{"compound": "tetragonal calcium indium selenide CaIn2Se4", "space_group": "I422, No. 97", "method": "r2SCAN+D3(BJ)-ATM", "reciprocal of the direction-averaged inverse hole effective mass [m_e]": 0.624}
{"compound": "rhombohedral magnesium zinc aluminum oxide MgZnAl4O8", "space_group": "R3m, No. 160", "method": "PBEsol", "remark": "doubtful", "reciprocal of the direction-averaged inverse hole effective mass [m_e]": 1.303}
{"compound": "monoclinic cesium silver thallium chloride CsAg2TlCl4", "space_group": "P2/m, No. 10", "method": "PBEsol", "remark": "doubtful", "reciprocal of the direction-averaged inverse hole effective mass [m_e]": 1.202}
{"compound": "RbKPtC2", "space_group": "P3m1", "method": "PBEsol", "remark": "doubtful", "reciprocal of the direction-averaged inverse hole effective mass [m_e]": 0.453}